Computed values

According to r2SCAN, Ge substituting for Si next to P substituting for Si in β-Si3N4 in P6_3/m (in the q = +1 charge state) (remark: such values missed their lab check) has an initial-state N 1s binding-energy shift from the perfect crystal (one atom 0.8 Å from the defect's centre) of 1.50 eV, an initial-state N 1s binding-energy shift from the perfect crystal (one atom 2.1 Å from the defect's centre) of 1.49 eV, an initial-state N 1s binding-energy shift from the perfect crystal (one atom 2.2 Å from the defect's centre) of 0.66 eV, an initial-state Si 2p binding-energy shift from the perfect crystal (mean over 2 atoms 2.6 Å from the defect's centre) of 0.67 eV, an initial-state N 1s binding-energy shift from the perfect crystal (one atom 2.7 Å from the defect's centre, the lower in value of 2 sorts there) of 0.63 eV and an initial-state N 1s binding-energy shift from the perfect crystal (one atom 2.7 Å from the defect's centre, the higher in value of 2 sorts there) of 1.43 eV.
At the r2SCAN level, interstitial N in wurtzite AlN in P63mc (charge -3) (remark: such values missed their lab check) shows an initial-state N 1s binding-energy shift from the perfect crystal (one atom 3.5 Å from the defect's centre) of -0.87 eV and an initial-state N 1s binding-energy shift from the perfect crystal (mean over 2 atoms 3.8 Å from the defect's centre) of -1.99 eV.
At the r2SCAN level, C substituting for N next to an O vacancy in sinoite (Si2N2O) (in the q = +1 charge state) (remark: such values missed their lab check) shows an initial-state N 1s binding-energy shift from the perfect crystal (one atom 2.5 Å from the defect's centre, the lower in value of 2 sorts there) of 0.93 eV, an initial-state N 1s binding-energy shift from the perfect crystal (one atom 2.5 Å from the defect's centre, the higher in value of 2 sorts there) of 0.99 eV, an initial-state N 1s binding-energy shift from the perfect crystal (one atom 3.0 Å from the defect's centre) of 0.32 eV, an initial-state N 1s binding-energy shift from the perfect crystal (one atom 3.2 Å from the defect's centre) of 0.28 eV, an initial-state N 1s binding-energy shift from the perfect crystal (one atom 3.3 Å from the defect's centre) of 0.21 eV and an initial-state N 1s binding-energy shift from the perfect crystal (one atom 3.5 Å from the defect's centre) of 0.18 eV.
According to r2SCAN, Ti on Ga's site in wurtzite GaN in P63mc (charge +1) (remark: such values missed their lab check) has an initial-state N 1s binding-energy shift from the perfect crystal (mean over 4 atoms 1.9 Å from the defect's centre) of 0.57 eV and an initial-state N 1s binding-energy shift from the perfect crystal (one atom 3.2 Å from the defect's centre) of 0.44 eV.